K2AuAs [Cmcm, no. 63] / r²SCAN / net magnetization 0.0 Bohr magnetons per atom
PbLuCuSe3 [Cmcm] / rev-vdW-DF2 / net magnetization 0.0 Bohr magnetons per atom
EuNiSi [I4_1md, no. 109] / r²SCAN / net magnetization 0.0 Bohr magnetons per atom
V3Be [Pm-3n, no. 223] / GGA-PBE / net magnetization 0.0 Bohr magnetons per atom
LiAg2VO4 [P-42c, no. 112] / r2SCAN+rVV10 / net magnetization 0.0 Bohr magnetons per atom
La2CdIrO6 [P21/c] / GGA-PBE / net magnetization 0.1 Bohr magnetons per atom
Fe5Ge2Te2 [P-3m1, no. 164] / r²SCAN (remark: the magnetic order is undecided) / net magnetization 1.3 Bohr magnetons per atom
NiIrO4 [Cmmm] / r2SCAN+U / net magnetization 0.0 Bohr magnetons per atom
Li6Cd3As4 [P-42m, no. 111] / r²SCAN / net magnetization 0.0 Bohr magnetons per atom
MnCrF4 [I4/mcm, no. 140] / r²SCAN / net magnetization 0.2 Bohr magnetons per atom
K3Mn2Sn2 [P6/mmm, no. 191] / r²SCAN (remark: the magnetic order is undecided) / net magnetization 0.0 Bohr magnetons per atom
RbLiWO4 [Cc] / r²SCAN / net magnetization 0.0 Bohr magnetons per atom
PbTi(AsO4)2 [C2/m, no. 12] / r²SCAN / net magnetization 0.0 Bohr magnetons per atom
KFeN [P4/nmm] / r2SCAN+rVV10 / net magnetization 0.0 Bohr magnetons per atom
InCl3 [R-3c] / r2SCAN+rVV10 / net magnetization 0.0 Bohr magnetons per atom
LiMgF3 [R3c, no. 161] / HSE06 / net magnetization 0.0 Bohr magnetons per atom
ZnSnNCl [Pna2_1, no. 33] / r²SCAN / net magnetization 0.0 Bohr magnetons per atom
WCCl [Pmmn] / r2SCAN+rVV10 / net magnetization 0.0 Bohr magnetons per atom
LiCrF4 [P3, no. 143] / r2SCAN+U (remark: the magnetic order is undecided) / net magnetization 0.2 Bohr magnetons per atom
CsBeIrF6 [P21/m] / r²SCAN / net magnetization 0.0 Bohr magnetons per atom
GdCoC2 [Amm2] / r²SCAN / net magnetization 1.7 Bohr magnetons per atom
Eu2GaTaO6 [P2_1/c, no. 14] / GGA-PBE / net magnetization 0.0 Bohr magnetons per atom
Pb2(IO3)F3 [C2/m, no. 12] / r2SCAN+rVV10 / net magnetization 0.0 Bohr magnetons per atom
Ba2SrCl6 [Immm] / r2SCAN+rVV10 / net magnetization 0.0 Bohr magnetons per atom
orthorhombic perovskite LaTmO3 / GGA-PBE (remark: 4f moments left out) / net magnetization 0.0 Bohr magnetons per atom
cesium triiodide [Pnma, no. 62] / r²SCAN / net magnetization 0.0 Bohr magnetons per atom
Li4CrBr6F [F-43m, no. 216] / r2SCAN+U / net magnetization 0.0 Bohr magnetons per atom
Y3Cu2Ge3 [P-62m, no. 189] / GGA-PBE / net magnetization 0.0 Bohr magnetons per atom
Sr2RhAs [Cmcm] / r²SCAN / net magnetization 0.0 Bohr magnetons per atom
Mo3O8 [Cmmm, no. 65] / r²SCAN / net magnetization 0.0 Bohr magnetons per atom
cesium silver bismuth iodide double perovskite / GGA-PBE / net magnetization 0.0 Bohr magnetons per atom
CsNaCd2Te3 [P222_1, no. 17] / r2SCAN+rVV10 / net magnetization 0.0 Bohr magnetons per atom